| Compound | Symmetry | Theory | Result |
|---|---|---|---|
| YZrGe | P4/nmm, no. 129 | DFT-HSE06 | elastic constant C33 181.1 GPa; elastic constant C44 58.50 GPa; Poisson's ratio (Hill) 0.249; polycrystalline longitudinal elastic wave velocity vl 5.135 km/s; vt (polycrystal) 2.966 km/s; elastic Debye temperature θD 343.8 K |
| K₂TeO₄ | I4̄2m, no. 121 | DFT-PBEsol | elastic constant C33 17.45 GPa; elastic constant C44 3.18 GPa; Poisson's ratio (Hill) 0.402; polycrystalline longitudinal elastic wave velocity vl 3.050 km/s; vt (polycrystal) 1.237 km/s; elastic Debye temperature θD 140.6 K |
| MgLaAl₂ | P4/mmm, no. 123 | DFT-HSE06 | elastic constant C33 115.6 GPa; elastic constant C44 53.22 GPa; Poisson's ratio (Hill) 0.179; polycrystalline longitudinal elastic wave velocity vl 5.552 km/s; vt (polycrystal) 3.472 km/s; elastic Debye temperature θD 396.8 K |
| ZrPdGa | P6̄m2, no. 187 | DFT-PBEsol | elastic constant C33 159.1 GPa; elastic constant C44 47.31 GPa; isotropically averaged Drude plasma energy 4.842 eV; intraband plasma frequency ωp (E ∥ ab) 3.401 eV; Drude plasma frequency for light polarized along c 6.870 eV; ρ0λ averaged over transport directions 10.86 10⁻¹⁶ Ω m² |
| BaCo₂C₂ | I4/mmm, no. 139 | DFT-HSE06 | elastic constant C33 222.8 GPa; elastic constant C44 49.11 GPa; Poisson's ratio (Hill) 0.244; polycrystalline longitudinal elastic wave velocity vl 6.059 km/s; vt (polycrystal) 3.526 km/s; elastic Debye temperature θD 494.0 K |
| Sc₂ZrCu₃ | P4/mmm, no. 123 | DFT-PBEsol | elastic constant C33 147.2 GPa; elastic constant C44 49.08 GPa; isotropically averaged Drude plasma energy 4.365 eV; intraband plasma frequency ωp (E ∥ ab) 4.566 eV; Drude plasma frequency for light polarized along c 3.933 eV; ρ0λ averaged over transport directions 9.792 10⁻¹⁶ Ω m² |
| Ti₂Pt₂AlSb | I4̄2d, no. 122 | DFT-PBEsol | elastic constant C33 213.4 GPa; elastic constant C44 74.91 GPa; Poisson's ratio (Hill) 0.317; polycrystalline longitudinal elastic wave velocity vl 4.975 km/s; vt (polycrystal) 2.573 km/s; elastic Debye temperature θD 324.1 K |
| Cu₃Rh₄Ge₂ | P3̄m1, no. 164 | DFT-PBEsol | elastic constant C33 312.8 GPa; elastic constant C44 70.40 GPa; Poisson's ratio (Hill) 0.348; polycrystalline longitudinal elastic wave velocity vl 5.405 km/s; vt (polycrystal) 2.609 km/s; elastic Debye temperature θD 372.7 K |